Computed values

glassy InGaZnO4, Zn atom (bonded to 5 O; 3.53 Å from the defect) at an O vacancy holding one H (charge -1; as H on metal; the missing O was bonded to 3 In and 1 Ga; nearest metals Ga at 1.5 Å, Zn at 1.9 Å, Ga at 2.2 Å, Zn at 3.2 Å and Ga at 3.3 Å) by LAK on r2SCAN geometries (remark: such values missed their lab check; a learned potential made the glass; metals trap two of the electrons, and in HSE06 such forms are almost never as stable as charge +1) → C_Q(⁶⁷Zn) 28.9 MHz